Calculated properties

phosphosilicate glass with one P to eight Si (modelled as Si32P4O74), reaction P-O + H2 → P-H + H-O of one molecule with one P-O bond, at one 1.55 Å bond picked as typical, with the attacked P bonded to 4 O, and the leaving O to 1 P and 1 Si at an angle of 145° to the bond, at the transition state
functional: r2SCAN+rVV10
remark: the glass is a bond-switching model; the highest of 2 saddles; the H passes by way of another atom; a higher saddle may lie on the way
attacked-P Bader charge: 3.65 e
q_Bader(leaving O): -1.59 e
q_Bader(attacking H of the molecule): -0.43 e
partial charge (Bader) on the transferred H: 0.46 e

BPSG (Si₂₈B₆P₄O₇₅ model, Si:B:P = 14:3:2), reaction P-O + NH3 → P-NH2 + H-O of one molecule with one P-O bond, at the top of the reaction barrier for one typical bond of 1.56 Å, first shell of 4 O around the attacked P and 1 P + 1 Si around the departing O, whose bond angle is 151°
functional: r2SCAN+rVV10
remark: the glass is a bond-switching model; the highest of 2 saddles; the H passes by way of another atom; a higher saddle may lie on the way
attacked-P Bader charge: 3.68 e
q_Bader(leaving O): -1.60 e
Bader charge on the N atom of the molecule: -1.40 e
partial charge (Bader) on the transferred H: 0.58 e